DFT results

Q: What does rev-vdW-DF2 give for SiBr2(ads) on Si-terminated TiSi2(111), C54 phase (remark: this method missed its lab check on binding energies; some starts fell apart, so it may be short-lived)?
A: The G_ads (harmonic), 10 Pa, 200 °C is -0.70 eV, the G_ads (harmonic), 10 Pa, 300 °C is -0.44 eV and the G_ads (harmonic), 10 Pa, 400 °C is -0.18 eV.

Q: What does HSE06 give for freestanding monolayer 2H-WS2 with CH3 at the S site (remark: the same atoms are lower as another defect; not checked against measurements)?
A: The formation energy when neutral (from graphite, H2 gas and α-S) is 3.37 eV.

Task: estimate the HSE06-D3(BJ)//r²SCAN+rVV10 result for the reaction BCl3(g) → BCl2* + Cl* (dissociative adsorption; BCl2 goes to the Ge atom and Cl to the Si atom) at the two atoms of one dimer (bare Si and bare Ge) on otherwise hydrogen-covered silicon (001)-(2×1) surface (2.36 nm² surface cell) (remark: not checked against measurements).
Answer: binding energy before reaction (negative if bound) -0.50 eV and energy of reaction, from isolated reactants to product -2.19 eV

Task: estimate the r2SCAN result for an extra Cu atom in amorphous Ga2O3 (charge +2, mean over cells) (remark: not checked against measurements; a learned potential made the glass; a lower path may be missing).
Answer: E_m (10 Å, from lowest-energy site) 3.15 eV

Task: estimate the LDA result for wurtzite AlN with Ca on 4.17% of the cation sites and Zr on 4.17% of the cation sites (stress-free, one quasi-random Al44Ca2Zr2N48 cell) (remark: not checked against measurements).
Answer: a-axis length 3.139 Å and c-axis lattice constant 4.972 Å

Q: What does r²SCAN+rVV10 give for atomic H adsorbed on fluorinated hexagonal La2O3(0001), with 15.0 F per nm² (coverage 0.83 per nm²) (remark: not checked against measurements; one of several forms of this termination; the surface is metastable, as it has a lower form)?
A: The E_ad (negative values indicate attraction to the surface) is -0.78 eV and the E(adsorbate/surface) − E(surface) − ½E(H2) is 1.56 eV.

Task: estimate the r2SCAN result for substitutional fluorine on the oxygen site paired with substitutional tin on the silicon site in α-quartz SiO2 (charge +1, C1 symmetry, local vibrational mode: the only one, mainly a stretch of Si-F, in a phonon gap) (remark: may lie within the host's longitudinal optical band).
Answer: squared amplitude of the normalized mass-weighted eigenvector on a Si atom 1.59 Å from the defect F 0.45, kinetic energy distribution (KED) fraction for the F atom in the defect 0.45 and polar angle θ of the displacement relative to c (defect F) 68 degrees

Q: What does ωB97X-D3(BJ) give for the gas-phase protonolysis TS for Rh(CH2CHCH2)(CO)2 + CH3OH → Rh(CH3O)(CO)2 + CH3CHCH2 (along the singlet reaction coordinate)?
A: The interatomic distance R(Rh-C) of the cleaving bond is 2.26 Å, the Mayer bond order of the breaking Rh–C bond is 0.65, the interatomic distance R(H-O) of the cleaving bond is 1.26 Å, the Mayer bond order of the breaking H–O bond is 0.36, the length of the forming Rh–O bond is 2.03 Å and the Mayer bond order (MBO) of the Rh–O bond being formed is 0.37.